First-principles data

TASK run on an O vacancy near the interface of Al2O3 on Ge(001), 6.0 Å into the amorphous Al2O3 from interface 1, the upper (001) face of Ge against Al2O3, at a site bonded to 3 Al (remark: one site in one model; one charge is only metastable; includes a wider rearrangement of the stack; not converged with the cell's size; a lower structure may be missing; the same calculation in HSE06 missed its lab check) finished: +2/+1 trap level above the germanium valence band edge = 3.67 eV, +2/0 trap level above the germanium valence band edge = 2.49 eV